Relaxed structures from a DFT study of B substituting for Si at the coincidence interface of Pnma NiSi(010) with two sheets of graphene

They can include metastable forms and reference structures, such as a clean host or a free molecule. Learned potentials proposed many of the starting structures, and made any amorphous part.

A periodic cell (BC84Ni65Si64), relaxed in r2SCAN+rVV10 with the first 58 atoms held:
214
Lattice="5.0979 5.5565 0 -10.1958 11.1131 0 0.3987 -1.5391 21.9629" pbc="T T T"
C 0.135 -0.316 16.065
C -0.919 0.656 16.063
C 1.834 1.535 16.065
C -0.594 2.065 16.065
C 0.781 2.507 16.068
C -3.021 2.595 16.069
C -1.647 3.036 16.068
C 3.533 3.387 16.069
C 1.106 3.917 16.067
C -1.322 4.446 16.077
C 2.48 4.359 16.07
C 0.053 4.889 16.073
C -3.749 4.976 16.093
C -2.375 5.417 16.093
C 2.805 5.77 16.07
C -4.802 5.947 16.101
C 0.378 6.3 16.075
C 1.752 6.742 16.068
C -2.049 6.828 16.102
C -0.675 7.27 16.094
C -4.477 7.357 16.11
C -3.103 7.799 16.105
C -6.905 7.886 16.104
C -5.531 8.328 16.111
C -0.35 8.68 16.095
C -7.959 8.858 16.09
C 1.024 9.122 16.084
C -2.778 9.209 16.11
C -5.206 9.739 16.106
C -1.403 9.651 16.106
C -3.831 10.181 16.111
C -7.634 10.268 16.077
C -6.26 10.71 16.086
C -1.078 11.061 16.106
C -8.687 11.239 16.065
C -3.506 11.59 16.111
C -2.132 12.033 16.112
C -5.935 12.12 16.08
C -4.56 12.562 16.097
C -6.988 13.09 16.068
C -4.235 13.972 16.084
C -5.289 14.943 16.072
Si -0.189 -0.457 19.531
Si -2.741 3.088 19.543
Si 2.358 3.109 19.535
Si -5.304 5.098 19.546
Si -0.199 5.089 19.543
Si -2.754 8.647 19.548
Si -7.851 8.66 19.534
Si -5.306 10.656 19.54
Ni 0.627 1.664 19.604
Ni -1.927 6.532 19.612
Ni 3.173 6.527 19.611
Ni -4.482 7.213 19.619
Ni 0.625 7.204 19.621
Ni -7.029 12.102 19.615
Ni -1.935 12.096 19.614
Ni -4.481 12.772 19.607
Si -3.164 4.694 0.847
Si -5.726 6.563 0.838
Si -3.176 10.253 0.836
Si -5.732 12.133 0.841
Si -0.613 1.01 0.858
Ni -2.297 2.508 0.882
Ni 0.251 3.205 0.887
Si 1.929 4.717 0.86
Si -0.615 6.55 0.855
Ni -7.408 8.075 0.875
Ni -2.301 8.059 0.871
Ni 0.253 8.745 0.883
Ni -4.857 8.754 0.872
Si -8.278 10.278 0.853
Ni -7.407 13.637 0.886
Ni -4.856 14.324 0.877
Si -1.342 3.781 2.537
Ni -4.766 5.283 2.512
Ni 0.339 5.29 2.549
Ni -2.213 5.963 2.522
Ni 2.893 5.977 2.545
Si -3.907 7.459 2.503
Si 1.205 7.47 2.532
Si -1.357 9.338 2.513
Si -6.464 9.366 2.511
Ni -9.865 10.868 2.542
Ni -4.774 10.861 2.506
Ni -7.321 11.548 2.532
Ni -2.226 11.528 2.505
Si -3.911 13.042 2.514
Si -6.456 14.912 2.536
Si 1.193 1.943 2.55
Ni -7.412 8.085 4.149
Ni -4.866 8.743 4.148
Si -3.189 10.236 4.144
Si -0.613 1.009 4.229
Ni -2.295 2.511 4.198
Ni 0.252 3.201 4.226
Si -3.167 4.693 4.184
Si 1.941 4.72 4.226
Si -5.733 6.557 4.16
Si -0.63 6.559 4.198
Ni -2.324 8.052 4.156
Ni 0.243 8.744 4.171
Si -8.274 10.287 4.206
Si -5.718 12.145 4.175
Ni -7.403 13.652 4.214
Ni -4.855 14.331 4.171
Ni -4.781 5.263 5.812
Ni 0.329 5.29 5.846
Ni -2.247 5.958 5.848
Si -3.948 7.463 5.84
Si -1.39 9.326 5.82
Si -6.426 9.375 5.8
Ni -4.766 10.868 5.821
Ni -2.258 11.519 5.763
Ni -7.297 11.571 5.849
Si 1.199 1.961 5.936
Si -1.368 3.774 5.888
Si 3.792 3.778 5.902
Ni 2.883 5.987 5.908
Si 1.248 7.53 5.875
Ni -9.864 10.88 5.891
Si -3.904 13.075 5.853
Si -5.886 6.467 7.411
Si -0.611 6.646 7.413
Ni -7.394 8.138 7.388
Si -3.192 10.204 7.44
Si 1.917 4.657 7.535
Ni -2.383 8.053 7.451
Ni 0.216 8.793 7.452
Si -8.221 10.277 7.519
Si -5.655 12.128 7.524
Ni -4.792 14.328 7.54
Si -0.654 1.052 7.595
Ni 2.843 2.52 7.562
Ni 0.194 3.196 7.631
Si -3.247 4.789 7.646
Ni -4.883 8.677 7.557
Ni -2.302 2.667 7.672
B -1.33 4.249 8.565
Ni 0.282 5.29 8.936
Ni -5.072 5.177 9.03
Ni 2.8 6.034 9.011
Ni -2.081 6.116 9.042
Ni 0.422 -0.238 9.057
Si -4.006 7.217 9.132
Ni -4.592 10.907 9.107
Ni -7.242 11.514 9.091
Si 1.24 1.862 9.182
Si 3.707 4.024 9.162
Si 1.054 7.436 9.21
Si -6.41 9.47 9.214
Si -3.464 12.987 9.282
Si -1.126 8.516 9.416
Ni -6.291 7.278 9.513
Si -2.23 10.754 9.6
Ni -5.606 13.199 9.599
C 0.175 -0.344 12.671
C 0.499 1.066 12.668
C 1.874 1.509 12.677
C -1.929 1.596 12.664
C -0.554 2.038 12.661
C 2.197 2.919 12.668
C -0.23 3.448 12.662
C 3.572 3.362 12.671
C 1.145 3.89 12.662
C -2.657 3.977 12.69
C -1.282 4.419 12.677
C 3.897 4.771 12.669
C -3.709 4.949 12.722
C 1.469 5.3 12.668
C 2.844 5.743 12.663
C -0.958 5.829 12.696
C 0.417 6.271 12.69
C -3.384 6.358 12.741
C -2.01 6.8 12.731
C 0.742 7.681 12.707
C 2.117 8.124 12.684
C -0.31 8.652 12.741
C -6.54 9.27 12.739
C -5.165 9.711 12.748
C -8.968 9.798 12.692
C 0.014 10.062 12.746
C -7.593 10.241 12.708
C -4.841 11.121 12.736
C -7.27 11.65 12.692
C -5.894 12.091 12.698
C -3.142 12.973 12.747
C -5.569 13.503 12.679
C -4.193 13.946 12.707
C -5.811 6.888 12.766
C -4.436 7.329 12.761
C -6.864 7.86 12.755
C -1.686 8.21 12.754
C -4.112 8.739 12.763
C -2.738 9.181 12.772
C -2.414 10.592 12.773
C -1.037 11.034 12.772
C -3.467 11.565 12.762
Si -0.927 2.23 21.149
Si -3.484 5.942 21.144
Si -6.043 7.803 21.149
Si -3.491 11.512 21.146
Si 1.609 0.405 21.151
Ni -4.371 3.761 21.157
Ni 0.73 3.762 21.157
Ni -1.819 4.417 21.16
Ni 3.284 4.427 21.163
Si 1.617 5.942 21.153
Si -0.933 7.792 21.15
Ni -9.471 9.331 21.158
Ni -4.381 9.327 21.156
Ni -6.927 9.987 21.155
Ni -1.828 9.98 21.154
Si -6.034 13.359 21.152

A periodic cell (BC84Ni65Si64), relaxed in r2SCAN+rVV10 with the first 58 atoms held:
214
Lattice="5.0979 5.5565 0 -10.1958 11.1131 0 0.3987 -1.5391 21.9629" pbc="T T T"
C 0.135 -0.316 16.065
C -0.919 0.656 16.063
C 1.834 1.535 16.065
C -0.594 2.065 16.065
C 0.781 2.507 16.068
C -3.021 2.595 16.069
C -1.647 3.036 16.068
C 3.533 3.387 16.069
C 1.106 3.917 16.067
C -1.322 4.446 16.077
C 2.48 4.359 16.07
C 0.053 4.889 16.073
C -3.749 4.976 16.093
C -2.375 5.417 16.093
C 2.805 5.77 16.07
C -4.802 5.947 16.101
C 0.378 6.3 16.075
C 1.752 6.742 16.068
C -2.049 6.828 16.102
C -0.675 7.27 16.094
C -4.477 7.357 16.11
C -3.103 7.799 16.105
C -6.905 7.886 16.104
C -5.531 8.328 16.111
C -0.35 8.68 16.095
C -7.959 8.858 16.09
C 1.024 9.122 16.084
C -2.778 9.209 16.11
C -5.206 9.739 16.106
C -1.403 9.651 16.106
C -3.831 10.181 16.111
C -7.634 10.268 16.077
C -6.26 10.71 16.086
C -1.078 11.061 16.106
C -8.687 11.239 16.065
C -3.506 11.59 16.111
C -2.132 12.033 16.112
C -5.935 12.12 16.08
C -4.56 12.562 16.097
C -6.988 13.09 16.068
C -4.235 13.972 16.084
C -5.289 14.943 16.072
Si -0.189 -0.457 19.531
Si -2.741 3.088 19.543
Si 2.358 3.109 19.535
Si -5.304 5.098 19.546
Si -0.199 5.089 19.543
Si -2.754 8.647 19.548
Si -7.851 8.66 19.534
Si -5.306 10.656 19.54
Ni 0.627 1.664 19.604
Ni -1.927 6.532 19.612
Ni 3.173 6.527 19.611
Ni -4.482 7.213 19.619
Ni 0.625 7.204 19.621
Ni -7.029 12.102 19.615
Ni -1.935 12.096 19.614
Ni -4.481 12.772 19.607
Si -3.174 4.702 0.848
Si -5.725 6.564 0.842
Si -0.625 6.561 0.85
Si -3.18 10.26 0.844
Si -5.724 12.121 0.85
Si -0.614 1.011 0.854
Ni -2.3 2.511 0.881
Ni 0.251 3.202 0.886
Si 1.931 4.709 0.852
Ni -7.406 8.073 0.879
Ni -2.31 8.067 0.878
Ni -4.859 8.757 0.87
Ni 0.245 8.754 0.878
Si -8.268 10.271 0.856
Ni -7.399 13.629 0.885
Ni -4.849 14.316 0.885
Si 1.202 1.927 2.537
Si -1.351 3.793 2.524
Ni -4.776 5.294 2.52
Ni 0.334 5.295 2.529
Ni -2.226 5.974 2.521
Ni 2.887 5.979 2.526
Si -3.918 7.479 2.521
Si 1.193 7.476 2.522
Si -6.451 9.348 2.53
Si -1.367 9.348 2.521
Ni -9.859 10.858 2.534
Ni -4.768 10.853 2.527
Ni -7.309 11.534 2.54
Ni -2.224 11.531 2.517
Si -3.905 13.037 2.529
Si -6.449 14.91 2.529
Si -0.62 1.017 4.195
Ni -2.306 2.517 4.175
Ni 0.248 3.202 4.189
Si -3.176 4.695 4.175
Si 1.941 4.707 4.19
Si -5.737 6.566 4.181
Si -0.632 6.569 4.176
Ni -7.409 8.079 4.186
Ni -2.326 8.069 4.17
Ni -4.858 8.753 4.193
Ni 0.228 8.752 4.169
Si -8.269 10.268 4.205
Si -3.187 10.264 4.19
Si -5.702 12.115 4.21
Ni -7.393 13.637 4.193
Ni -4.853 14.315 4.181
Ni -4.785 5.276 5.804
Ni 0.332 5.286 5.812
Ni -2.233 5.978 5.814
Si 1.2 7.485 5.831
Ni -9.877 10.878 5.845
Ni -2.25 11.511 5.85
Ni -7.314 11.558 5.846
Si 1.205 1.95 5.878
Si -1.366 3.781 5.867
Si 3.757 3.793 5.879
Ni 2.874 5.99 5.855
Si -3.924 7.488 5.883
Si -1.404 9.334 5.851
Si -6.415 9.366 5.853
Ni -4.746 10.866 5.897
Si -3.901 13.068 5.882
Si -5.805 6.507 7.427
Ni -7.411 8.119 7.44
Ni 0.23 8.763 7.432
Si -0.666 1.036 7.536
Ni 0.24 3.2 7.517
Si -3.187 4.74 7.516
Si 1.905 4.729 7.54
Si -0.63 6.555 7.47
Ni -2.325 8.047 7.516
Si -8.272 10.272 7.519
Si -5.739 12.193 7.475
Ni -4.861 14.365 7.49
Ni -2.353 2.558 7.551
Ni 2.791 2.568 7.563
Ni -4.834 8.725 7.605
Si -3.046 10.258 7.726
Ni 0.363 -0.223 9.046
Ni -4.805 5.269 9.02
Ni 0.331 5.305 9.045
Ni -4.843 10.892 8.973
Si 1.154 1.872 9.142
Si -1.384 3.863 9.142
Ni -2.16 6.004 9.074
Ni 2.832 6.054 9.066
Ni -7.308 11.547 9.086
Si 3.697 3.988 9.197
Si -3.897 7.368 9.213
Si 1.014 7.46 9.209
Si -6.546 9.444 9.2
B -1.713 10.907 9.218
Si -1.135 8.91 9.336
Si -3.305 12.546 9.317
Ni -6.182 7.271 9.527
Ni -5.465 13.172 9.538
C 0.175 -0.309 12.672
C 0.499 1.101 12.677
C 1.874 1.544 12.676
C -1.929 1.631 12.683
C -0.553 2.073 12.682
C 2.198 2.954 12.675
C 3.572 3.397 12.671
C -0.23 3.482 12.69
C 1.145 3.925 12.682
C -2.657 4.012 12.708
C -1.282 4.454 12.705
C 3.897 4.806 12.675
C -3.709 4.983 12.72
C 1.469 5.335 12.685
C 2.844 5.777 12.678
C -0.958 5.864 12.711
C 0.417 6.306 12.704
C -3.385 6.393 12.728
C -2.01 6.835 12.722
C -5.812 6.922 12.729
C -4.436 7.364 12.733
C 0.742 7.716 12.714
C -6.864 7.894 12.721
C -1.685 8.245 12.73
C 2.117 8.159 12.701
C -0.31 8.688 12.73
C -4.112 8.775 12.728
C -2.738 9.217 12.732
C -6.54 9.305 12.711
C -5.165 9.746 12.716
C -8.968 9.833 12.678
C 0.013 10.097 12.729
C -7.593 10.276 12.689
C -2.413 10.627 12.731
C -1.039 11.068 12.734
C -4.84 11.155 12.705
C -3.466 11.598 12.719
C -7.269 11.685 12.678
C -5.893 12.126 12.678
C -3.141 13.008 12.712
C -5.569 13.538 12.665
C -4.193 13.98 12.685
Si -0.929 2.232 21.15
Si -3.485 5.946 21.145
Si -6.042 7.802 21.148
Si -0.938 7.794 21.15
Si -3.491 11.512 21.149
Si 1.611 0.403 21.151
Ni -4.374 3.763 21.156
Ni 0.728 3.763 21.16
Ni -1.823 4.419 21.16
Ni 3.284 4.426 21.162
Si 1.617 5.944 21.152
Ni -9.469 9.329 21.159
Ni -4.38 9.328 21.153
Ni -6.924 9.985 21.158
Ni -1.829 9.981 21.158
Si -6.029 13.355 21.154

A periodic cell (BC84Ni65Si64), relaxed in r2SCAN+rVV10 with the first 58 atoms held:
214
Lattice="5.0979 5.5565 0 -10.1958 11.1131 0 0.3987 -1.5391 21.9629" pbc="T T T"
C 0.135 -0.316 16.065
C -0.919 0.656 16.063
C 1.834 1.535 16.065
C -0.594 2.065 16.065
C 0.781 2.507 16.068
C -3.021 2.595 16.069
C -1.647 3.036 16.068
C 3.533 3.387 16.069
C 1.106 3.917 16.067
C -1.322 4.446 16.077
C 2.48 4.359 16.07
C 0.053 4.889 16.073
C -3.749 4.976 16.093
C -2.375 5.417 16.093
C 2.805 5.77 16.07
C -4.802 5.947 16.101
C 0.378 6.3 16.075
C 1.752 6.742 16.068
C -2.049 6.828 16.102
C -0.675 7.27 16.094
C -4.477 7.357 16.11
C -3.103 7.799 16.105
C -6.905 7.886 16.104
C -5.531 8.328 16.111
C -0.35 8.68 16.095
C -7.959 8.858 16.09
C 1.024 9.122 16.084
C -2.778 9.209 16.11
C -5.206 9.739 16.106
C -1.403 9.651 16.106
C -3.831 10.181 16.111
C -7.634 10.268 16.077
C -6.26 10.71 16.086
C -1.078 11.061 16.106
C -8.687 11.239 16.065
C -3.506 11.59 16.111
C -2.132 12.033 16.112
C -5.935 12.12 16.08
C -4.56 12.562 16.097
C -6.988 13.09 16.068
C -4.235 13.972 16.084
C -5.289 14.943 16.072
Si -0.189 -0.457 19.531
Si -2.741 3.088 19.543
Si 2.358 3.109 19.535
Si -5.304 5.098 19.546
Si -0.199 5.089 19.543
Si -2.754 8.647 19.548
Si -7.851 8.66 19.534
Si -5.306 10.656 19.54
Ni 0.627 1.664 19.604
Ni -1.927 6.532 19.612
Ni 3.173 6.527 19.611
Ni -4.482 7.213 19.619
Ni 0.625 7.204 19.621
Ni -7.029 12.102 19.615
Ni -1.935 12.096 19.614
Ni -4.481 12.772 19.607
Si -3.163 4.693 0.85
Si -5.727 6.563 0.839
Si -3.177 10.252 0.838
Si -5.734 12.134 0.841
Si -0.613 1.01 0.861
Ni -2.297 2.508 0.886
Ni 0.251 3.206 0.888
Si 1.929 4.719 0.862
Si -0.614 6.55 0.857
Ni -7.409 8.077 0.88
Ni -2.301 8.059 0.872
Ni 0.254 8.745 0.88
Ni -4.858 8.754 0.873
Si -8.28 10.28 0.854
Ni -7.407 13.639 0.887
Ni -4.857 14.326 0.879
Si -1.341 3.778 2.545
Ni -4.767 5.281 2.511
Ni 0.339 5.29 2.55
Ni -2.213 5.961 2.526
Si -3.908 7.456 2.501
Si 1.206 7.474 2.534
Si -1.358 9.339 2.513
Si -6.466 9.37 2.512
Ni -9.865 10.871 2.548
Ni -4.775 10.862 2.508
Ni -7.322 11.549 2.533
Ni -2.229 11.529 2.505
Si -3.917 13.045 2.518
Si -6.454 14.915 2.538
Si 1.192 1.946 2.552
Ni 2.893 5.979 2.55
Ni -7.414 8.084 4.144
Ni -4.866 8.742 4.144
Si -3.19 10.236 4.146
Si -0.617 1.011 4.235
Ni -2.296 2.515 4.214
Ni 0.252 3.206 4.232
Si -3.167 4.689 4.187
Si 1.945 4.721 4.23
Si -5.734 6.557 4.158
Si -0.626 6.559 4.197
Ni -2.325 8.051 4.153
Ni 0.24 8.746 4.17
Si -8.279 10.288 4.211
Si -5.718 12.142 4.181
Ni -7.398 13.653 4.213
Ni -4.86 14.331 4.185
Ni -4.786 5.265 5.809
Ni -2.243 5.963 5.84
Si -3.947 7.465 5.839
Si -1.39 9.318 5.821
Si -6.419 9.364 5.795
Ni -4.765 10.867 5.831
Ni -2.257 11.514 5.768
Si 1.224 1.961 5.9
Si -1.352 3.779 5.921
Si 3.765 3.772 5.933
Ni 0.335 5.29 5.852
Ni 2.876 5.99 5.916
Si 1.212 7.51 5.866
Ni -9.875 10.88 5.897
Ni -7.292 11.569 5.858
Si -3.906 13.068 5.853
Si -5.873 6.467 7.414
Ni -7.395 8.124 7.383
Si -3.183 10.199 7.447
Si -0.624 6.604 7.46
Ni -2.378 8.042 7.456
Ni 0.206 8.788 7.452
Si -8.221 10.234 7.477
Si -5.652 12.15 7.531
Ni -4.813 14.323 7.54
Si -0.659 1.065 7.595
Ni -2.339 2.605 7.616
Ni 0.289 3.141 7.62
Si 1.907 4.698 7.583
Si -3.236 4.802 7.611
Ni -4.884 8.687 7.554
Ni 2.798 2.532 7.656
B 1.28 1.57 8.586
Ni 0.46 -0.191 8.989
Ni -5.045 5.194 9.035
Ni 0.344 5.359 9.034
Ni -7.31 11.564 9.017
Si -1.368 3.989 9.116
Ni 2.842 6.059 9.063
Ni -2.126 6.171 9.121
Ni -4.607 10.901 9.095
Si 3.749 4.039 9.193
Si -4.031 7.266 9.157
Si 1.071 7.482 9.217
Si -6.443 9.498 9.202
Si -3.466 12.984 9.288
Si -1.138 8.533 9.408
Ni -6.298 7.299 9.509
Si -2.22 10.773 9.591
Ni -5.601 13.188 9.623
C 0.178 -0.392 12.644
C 0.502 1.018 12.637
C 1.876 1.46 12.64
C -0.551 1.989 12.646
C 2.199 2.87 12.64
C 3.574 3.314 12.642
C 1.147 3.842 12.65
C 3.9 4.723 12.647
C -5.566 13.454 12.649
C -1.926 1.547 12.659
C -0.227 3.399 12.66
C -2.654 3.928 12.704
C -1.279 4.371 12.691
C -3.706 4.9 12.734
C 1.471 5.251 12.662
C 2.847 5.694 12.652
C -0.955 5.78 12.711
C 0.419 6.223 12.696
C -3.382 6.309 12.749
C -2.007 6.751 12.74
C 0.744 7.632 12.714
C -6.861 7.811 12.748
C 2.119 8.075 12.691
C -0.308 8.604 12.748
C -6.537 9.221 12.726
C -8.965 9.75 12.669
C -5.162 9.663 12.738
C -7.59 10.192 12.686
C -4.838 11.072 12.721
C -7.267 11.601 12.66
C -5.891 12.042 12.671
C -3.139 12.925 12.736
C -4.19 13.898 12.686
C -5.808 6.839 12.767
C -4.434 7.281 12.764
C -1.683 8.161 12.759
C -4.109 8.691 12.761
C -2.736 9.132 12.772
C 0.017 10.014 12.753
C -2.411 10.544 12.771
C -1.035 10.986 12.774
C -3.465 11.517 12.753
Si -3.484 5.942 21.145
Si -0.934 7.792 21.149
Si -3.491 11.514 21.149
Si 1.609 0.407 21.152
Si -0.927 2.23 21.15
Ni -4.371 3.761 21.157
Ni 0.73 3.762 21.158
Ni -1.819 4.416 21.163
Ni 3.285 4.427 21.164
Si 1.619 5.942 21.152
Si -6.044 7.803 21.15
Ni -9.471 9.332 21.158
Ni -4.382 9.328 21.158
Ni -6.928 9.988 21.154
Ni -1.829 9.98 21.157
Si -6.034 13.359 21.152

A periodic cell (BC84Ni65Si64), relaxed in r2SCAN+rVV10 with the first 58 atoms held:
214
Lattice="5.0979 5.5565 0 -10.1958 11.1131 0 0.3987 -1.5391 21.9629" pbc="T T T"
C 0.135 -0.316 16.065
C -0.919 0.656 16.063
C 1.834 1.535 16.065
C -0.594 2.065 16.065
C 0.781 2.507 16.068
C -3.021 2.595 16.069
C -1.647 3.036 16.068
C 3.533 3.387 16.069
C 1.106 3.917 16.067
C -1.322 4.446 16.077
C 2.48 4.359 16.07
C 0.053 4.889 16.073
C -3.749 4.976 16.093
C -2.375 5.417 16.093
C 2.805 5.77 16.07
C -4.802 5.947 16.101
C 0.378 6.3 16.075
C 1.752 6.742 16.068
C -2.049 6.828 16.102
C -0.675 7.27 16.094
C -4.477 7.357 16.11
C -3.103 7.799 16.105
C -6.905 7.886 16.104
C -5.531 8.328 16.111
C -0.35 8.68 16.095
C -7.959 8.858 16.09
C 1.024 9.122 16.084
C -2.778 9.209 16.11
C -5.206 9.739 16.106
C -1.403 9.651 16.106
C -3.831 10.181 16.111
C -7.634 10.268 16.077
C -6.26 10.71 16.086
C -1.078 11.061 16.106
C -8.687 11.239 16.065
C -3.506 11.59 16.111
C -2.132 12.033 16.112
C -5.935 12.12 16.08
C -4.56 12.562 16.097
C -6.988 13.09 16.068
C -4.235 13.972 16.084
C -5.289 14.943 16.072
Si -0.189 -0.457 19.531
Si -2.741 3.088 19.543
Si 2.358 3.109 19.535
Si -5.304 5.098 19.546
Si -0.199 5.089 19.543
Si -2.754 8.647 19.548
Si -7.851 8.66 19.534
Si -5.306 10.656 19.54
Ni 0.627 1.664 19.604
Ni -1.927 6.532 19.612
Ni 3.173 6.527 19.611
Ni -4.482 7.213 19.619
Ni 0.625 7.204 19.621
Ni -7.029 12.102 19.615
Ni -1.935 12.096 19.614
Ni -4.481 12.772 19.607
Si -3.166 4.691 0.842
Si -5.736 6.564 0.839
Si -0.617 6.557 0.847
Si -3.182 10.261 0.844
Si -5.728 12.127 0.844
Si -0.606 1.011 0.858
Ni -2.295 2.507 0.878
Ni 0.256 3.204 0.886
Si 1.934 4.713 0.853
Ni -7.411 8.076 0.889
Ni -2.306 8.064 0.872
Ni 0.249 8.749 0.87
Ni -4.862 8.757 0.869
Si -8.27 10.28 0.859
Ni -7.399 13.635 0.886
Ni -4.849 14.322 0.894
Si 1.208 1.94 2.546
Si -1.342 3.783 2.528
Ni -4.772 5.284 2.499
Ni 0.34 5.291 2.531
Ni -2.217 5.965 2.51
Ni 2.895 5.98 2.531
Si -3.917 7.461 2.498
Si 1.203 7.472 2.517
Si -1.365 9.346 2.51
Si -6.462 9.364 2.525
Ni -9.852 10.87 2.546
Ni -4.776 10.858 2.517
Ni -7.307 11.546 2.543
Ni -2.232 11.527 2.528
Si -3.912 13.034 2.531
Si -6.448 14.916 2.534
Ni -2.328 8.054 4.139
Si -0.615 1.024 4.208
Ni -2.299 2.516 4.187
Ni 0.255 3.204 4.21
Si -3.168 4.689 4.163
Si 1.945 4.718 4.203
Si -5.731 6.555 4.16
Si -0.627 6.563 4.174
Ni -7.412 8.092 4.173
Ni -4.87 8.74 4.161
Ni 0.239 8.746 4.153
Si -8.255 10.308 4.237
Si -3.232 10.252 4.18
Si -5.711 12.108 4.23
Ni -7.386 13.645 4.203
Ni -4.841 14.329 4.166
Ni -4.774 5.254 5.799
Ni 0.335 5.288 5.821
Ni -2.23 5.959 5.812
Si -3.934 7.447 5.824
Si 1.208 7.506 5.845
Si -1.377 9.314 5.799
Si -6.41 9.393 5.81
Ni -2.257 11.518 5.753
Si 1.229 1.958 5.905
Si -1.363 3.781 5.886
Si 3.785 3.799 5.861
Ni 2.878 6.001 5.878
Ni -9.869 10.886 5.856
Ni -7.262 11.585 5.94
Si -3.953 13.049 5.872
Ni -4.798 10.938 6.02
Ni -7.401 8.096 7.338
Si -5.856 6.463 7.399
Ni -2.355 8.02 7.436
Ni 0.215 8.772 7.448
Si -3.102 10.169 7.431
Ni 2.903 2.537 7.519
Si 1.926 4.696 7.533
Si -0.616 6.572 7.452
Ni -4.861 8.69 7.511
Si -8.275 10.194 7.458
B -5.729 12.297 7.5
Ni -4.841 14.301 7.503
Si -0.651 1.055 7.551
Ni -2.345 2.598 7.59
Ni 0.253 3.201 7.555
Si -3.219 4.793 7.577
Ni -4.718 11.029 8.728
Ni -7.186 11.534 8.793
Ni 0.426 -0.235 9.01
Ni -4.97 5.22 9.021
Ni 0.356 5.324 9.029
Ni 2.84 6.058 9.035
Si 1.296 1.835 9.074
Si -1.39 3.965 9.13
Ni -2.125 6.149 9.11
Si -4.004 7.3 9.145
Si -6.399 9.497 9.119
Si 3.705 4.031 9.18
Si 1.063 7.462 9.207
Si -3.457 12.979 9.249
Si -1.146 8.549 9.396
Ni -6.274 7.322 9.487
Si -2.161 10.8 9.523
Ni -5.612 13.175 9.478
C 0.158 -0.322 12.664
C 0.483 1.088 12.664
C 1.858 1.53 12.666
C -1.945 1.617 12.677
C -0.57 2.059 12.67
C 2.181 2.94 12.665
C 3.556 3.384 12.666
C -0.246 3.469 12.681
C 1.129 3.912 12.673
C -2.673 3.998 12.712
C -1.298 4.441 12.704
C 3.881 4.793 12.668
C -3.725 4.97 12.733
C 1.453 5.322 12.68
C -0.974 5.85 12.717
C 2.828 5.764 12.671
C 0.4 6.292 12.705
C -3.401 6.379 12.744
C -2.026 6.821 12.739
C 0.725 7.702 12.719
C -6.881 7.881 12.737
C 2.1 8.145 12.701
C -0.327 8.674 12.745
C -4.129 8.761 12.749
C -6.556 9.291 12.718
C -5.181 9.733 12.728
C -8.984 9.82 12.677
C -0.003 10.084 12.747
C -7.609 10.262 12.688
C -4.857 11.142 12.716
C -3.484 11.586 12.741
C -7.286 11.671 12.674
C -5.91 12.113 12.68
C -3.158 12.995 12.729
C -5.586 13.524 12.669
C -4.21 13.967 12.693
C -5.828 6.909 12.754
C -4.453 7.351 12.754
C -1.702 8.231 12.753
C -2.755 9.202 12.76
C -2.43 10.613 12.758
C -1.054 11.056 12.763
Si -0.926 2.23 21.148
Si -3.486 5.944 21.145
Si 1.62 5.94 21.148
Si -0.939 7.796 21.148
Si 1.612 0.405 21.152
Ni -4.374 3.762 21.157
Ni 0.731 3.761 21.157
Ni -1.822 4.418 21.16
Ni 3.288 4.425 21.161
Si -6.045 7.8 21.151
Ni -9.467 9.331 21.16
Ni -4.382 9.328 21.153
Ni -6.925 9.986 21.154
Ni -1.831 9.982 21.156
Si -3.49 11.517 21.153
Si -6.028 13.356 21.154
